At the HSE06 (relaxed in HSE06) level, interstitial O in non-crystalline InGaZnO4 (at a site where it rests at charge 0 as a peroxide ion, with O bonded to Ga at 1.95 Å, In at 2.29 Å, and O bonded to Ga at 1.90 Å, Zn at 1.97 Å) (remark: a learned potential made the glass; not checked against measurements, and a related check on crystals missed; the RPA puts such levels lower in energy; one site in one model) shows a transition level ε(0/2-) measured down from the CBM of 0.85 eV.